Simulation summary

gaseous SnMe3(GeH3), name: (germyl)trimethyltin by binary-encounter-Bethe (BEB) theory on G0W0 levels//ωB97X-D3(BJ) (remark: not checked against measurements) -> total electron-impact ionization cross section at 70 eV 19.2 Å², total electron-impact ionization cross section at 100 eV 17.9 Å², total electron-impact ionization cross section at 200 eV 13.5 Å², total electron-impact ionization cross section at 500 eV 7.55 Å², total electron-impact ionization cross section at 1000 eV 4.49 Å²
clean (0001) surface of β-Si$_3$N$_4$, C atom (in C3H9Si; bonded to 3 H and Si; C-Si 1.87 Å) of the adsorbed product of the step SiMe3(NMe2) → SiMe3* + NMe2*, coverage 0.67 per nm² by r2SCAN ΔSCF on r2SCAN+rVV10 geometries (remark: not checked against measurements; the surface is metastable, as it has a lower form; the product may have lower forms) -> C 1s binding energy shift vs. C bound to 3 H and Si in gas-phase DMATMS 0.10 eV
monoclinic HfO2 (P21/c), Ba on Hf's site next to interstitial Cu, charge +1, spin 1, about C1 symmetry, nucleus: Hf with 7 O at 2.03 to 2.37 Å, 3.35 Å from the atom with the most spin by PBEsol on HSE06 geometries -> Voronoi spin population of the atom -0.007 electrons
H abstraction from HCOOH* forming COOH* and H* on Ru(10-15) functionalized with 1.8 acac per nm², 1.69 nm² cell, acac: acetylacetonate by RPBE//rev-vdW-DF2 (remark: not checked against measurements) -> reaction energy E$_{rxn}$, non-interacting separate adsorbates -0.83 eV